Calculated properties

AlIn2P2Sb [I-4m2] ((001) biaxial strain, ε = +0.75%) was studied in PBE, where its lowest zone-centre optic mode frequency (negative when imaginary) equals 42.48 cm⁻¹.